Simulation summary

Compound; Case; Functional; Remark; Result
clean RuAl(110) surface; Br atom (bonded to 2 Ru of the surface) of adsorbed atomic Br, θ = 1.00 nm⁻²; PBEsol ΔSCF on r2SCAN+rVV10 geometries; not checked against measurements; ΔBE(Br 3d5/2) vs. Br bonded to H in HBr(g) (adsorbate-free surface work function Φ added) -3.58 eV
amorphous SiO2 with 4.1 OH per nm²; "C atom (in a molecule with no bond to the surface; bonded to 2 H, O and C) of intact adsorbed EtOH, coverage 0.69 per nm²"; r2SCAN ΔSCF on r2SCAN+rVV10 geometries; "not checked against measurements; one small patch, and a learned potential made the glass; the surface is metastable, as it has a lower form"; "core-level C 1s binding-energy shift (relative to C bonded to 2 H, O and C in gaseous EtOH) -0.19 eV; initial-state part of the C 1s shift (relative to C bonded to 2 H, O and C in gaseous EtOH) 0.62 eV; final-state (screening) part of the C 1s shift (relative to C bonded to 2 H, O and C in gaseous EtOH) -0.81 eV"